Calculated properties

| Compound | Space group | Method | Result |
|---|---|---|---|
| RbNiBr3 | P63/mmc | r²SCAN+U+rVV10 | magnitude of CQ(Ni) 1.14 MHz; highest ν_NQR(Ni) 0.572 MHz; Vzz(Br) -17.4 ×10²¹ V/m²; bromine electric field gradient (EFG) asymmetry parameter 0.53; magnitude of CQ(Br) 130 MHz; highest ν_NQR(Br) 68.0 MHz |
| AgCuIn2Se4 | #82 | r²SCAN+rVV10 | splitting of the top two valence bands 0.00 eV |
| (CH6N3)(BF4) | #160 | r²SCAN+rVV10 | Vzz(C) 2.69 ×10²¹ V/m²; carbon electric field gradient (EFG) asymmetry parameter 0.00; Vzz(H) 3.48 ×10²¹ V/m²; hydrogen electric field gradient (EFG) asymmetry parameter 0.19; magnitude of CQ(H) 0.240 MHz; highest ν_NQR(H) 0.192 MHz |
| YZr4S8 | #166 | r2SCAN meta-GGA | real part of the dielectric function at 633 nm 5.7; ε2 at 633 nm 0.58 |
| Tl3IrF7 | #8 | r²SCAN+rVV10 | spacing between the uppermost valence band and the next one of like spin 0.14 eV |
| NaCdBr3 | R-3 | r²SCAN+rVV10 shifted to the HSE06 gap | n(E ⊥ c) at 589 nm 1.91; refractive index along the c axis at 589 nm 1.90 |
| Na2SiP2 | #72 | r2SCAN meta-GGA | me* along a 0.57 mₑ; b-axis electron effective mass 0.74 mₑ; conduction-band effective mass along c 0.74 mₑ |
| C12H10N2O3 | #2 | r²SCAN+rVV10 | conduction-band effective mass at 4° to the b direction 4.8 mₑ; me* at 7° from the (100) plane normal 25 mₑ |
| Ca2Pt4Zn3 | #64 | r2SCAN meta-GGA | interband ε2 at 3 eV 11; interband ε2 at 5 eV 5.2 |
| Ba2LuOsO6 | #225 | r²SCAN shifted to the HSE06 gap | coefficient of direct absorption for 589 nm light 0.00 per μm; ideal solar cell efficiency for a 0.5 μm thick absorber with direct absorption only 6.4 % |
| Sr2YMn2GaO7 | Ima2 | r²SCAN+U | minimum Ga–O interatomic distance 1.82 Å; minimum Mn–O interatomic distance 2.06 Å; minimum Y–O interatomic distance 2.24 Å; minimum Sr–O interatomic distance 2.48 Å |
| KC6HO4Cl2·2H2O | #14 | r²SCAN+rVV10 | conduction-band effective mass along c 0.89 mₑ |
| Hf2MnRu | #225 | r2SCAN meta-GGA | interband ε2 at 3 eV 21; interband ε2 at 5 eV 11 |
| Fe2RhPd | P4/mmm | r2SCAN meta-GGA | minimum Fe–Rh interatomic distance 2.59 Å; minimum Fe–Pd interatomic distance 2.68 Å |
| ScHf2Ni3 | P4/mmm | r2SCAN meta-GGA | interband ε2 at 0.5 eV 78; interband ε2 at 0.75 eV 37; interband ε2 at 1 eV 25; interband ε2 at 1.25 eV 14; interband ε2 at 1.5 eV 8.1; interband ε2 at 2 eV 9.4 |
| KCoCl3 | #194 | r²SCAN+U | spacing between the uppermost valence band and the next one of like spin 0.00 eV |